First-principles data

Task: estimate the r²SCAN result for Al on Hf's site next to Sr on Hf's site in HfO2 (Pca21).
Answer: binding energy (positive if they attract) (Al_Hf(-1) + Sr_Hf(-2) → Al_Hf–Sr_Hf(-3)) 0.11 eV

Q: What does HSE06 give for the (Y(Zr) + N(O)) complex in m-zirconium oxide?
A: The binding energy (positive if they attract) (Fermi level at mid-gap) is -0.34 eV, the binding energy (positive if they attract) (Fermi level at the conduction band's bottom) is -0.34 eV and the binding energy (positive if they attract) (between neutral defects) is 1.77 eV.